PdCuAl2 in P4/mmm / DFT-r2SCAN / reflectance dip wavelength: 700 nm / reflectance at the local minimum of the reflection spectrum: 55 %